First-principles data

HISS gives the (10-11) surface of Li2ZrF6 (P-31m) (12.6 Å film) an electron affinity (EA) of 2.54 eV.
HSE06 predicts that the (110) facet of RbAgC2 (P4/mmm) (15.8-Å-thick slab) has an electron affinity (EA) of 2.10 eV.
LDA gives a thin (010)-oriented layer of Ag2PdF4 (thickness: approx. 9 Å, indexing: ordered cell, substitution: Cl for outermost F) an electron affinity (EA) of 5.04 eV.
HSE06 gives the (100) surface of MgCd2S2Se (Imm2) (6.2 Å film) an electron affinity (EA) of 3.56 eV.